Calculated properties

Task: estimate the RPBE//r2SCAN+rVV10 result for the reaction O-H* + SbCl3 → O-SbCl2* + HCl (first ligand exchange) on α-cristobalite SiO2(101) with 4.9 single silanols per nm² (1.63 nm² cell) (remark: not checked against measurements).
Answer: ΔE_ads before reaction (negative if bound) 0.09 eV, reaction energy ΔE, separated reactants → separated products 0.65 eV, reaction energy at the most stable site found, from separated reactants to separated products 0.46 eV, energy change from separated reactants to products still adsorbed on the surface 0.83 eV and product desorption energy -0.18 eV

Task: estimate the HSE06-D3(BJ)//r2SCAN+rVV10 with a CCSD(T) cluster correction result for the etch step (*Si)2(*SiH)Si• + CHF3(g) → (*Si)2(*SiH)SiF + CHF2(g) (the dangling bond taking F from CHF3) on Si(100)-(2×1), with one H on each dimer atom (1.18 nm² cell) (remark: not checked against measurements).
Answer: energy of adsorption before reaction (negative = favourable) -0.15 eV, overall reaction energy (isolated reactants to isolated products) -0.31 eV, relative energy of the adsorbed product state (separated reactants = 0) -0.47 eV and desorption energy of the gas-phase product 0.16 eV